DFT results

At the r²SCAN+rVV10 level, an unsupported 4-cation-layer ZrO₂ (110) slab cleaved from the tetragonal P42/nmc phase (top and bottom surfaces each with 2 H₂O added per 26 Å², Miller indices of the 3.6 × 3.6 × 5.2 Å cell) (remark: not checked against measurements) shows a mean metal–ligand bond length of surface OH species attached to 2 metal centres of 2.23 Å and an average Bader charge per surface OH group with 2 cation neighbors of -0.69 e.

At the r²SCAN+rVV10 level, a free-standing (001) slab of antipolar orthorhombic (Pbca) HfO₂ with 6 cation layers (top and bottom surfaces each with 2 H₂O added per 52 Å², Miller indices of the 10.0 × 5.2 × 5.0 Å cell) (remark: not checked against measurements; sensitive to the arrangement of H) shows an average bond length of OH bonded to 2 cations on the surface with the lower vacuum level of 2.18 Å and an average Bader charge of OH bonded to 2 cations on the surface with the lower vacuum level of -0.69 e.